First-principles data

Q: What does N12 give for monoclinic Cu$_2$ScTe$_4$Y (space group P2/m)?
A: The reflectance R at λ = 589 nm is 39.66 %, the n(589 nm) is 3.381, the extinction coefficient at 589 nm is 1.795, the n(193 nm) is 1.630 and the extinction coefficient at 193 nm is 2.088.

Q: What does DFT-LDA give for tetragonal Ga$_3$Pt$_4$ScSr$_2$ (space group P$\bar{4}$m2)?
A: The formation energy per atom is -0.92 eV/atom.

Q: What does r2SCAN meta-GGA give for tetragonal Cl$_5$CuFr$_2$ (space group P4/mmm) ((001) biaxial strain, ε = +1.5%) (remark: doubtful: the k-mesh, or the interpolation on it, may be too coarse)?
A: The net magnetization is 0.16 μ_B/atom.

Q: What does HSE06+D3 give for Ti2Br5F (space group Amm2)?
A: The calculated minimum direct band gap is 1.661 eV.